Computed values

When MoO2Br2* → MoO2Br* + Br* on Mo(321) already carrying 5.4 × 10¹⁴ Al adatoms/cm² (cell cross-section 1.11 nm^2) is calculated with rev-vdW-DF2, the stretched Mo-Br bond length in the TS geometry (bond breaking) is 3.32 Å, the magnitude of the imaginary vibrational wavenumber at the saddle point, slab kept rigid is 73 cm^-1, the net atomic Bader charges summed over the adsorbate in the transition state is -3.33 e and the ZPE correction to Ea,fwd is -0.02 eV.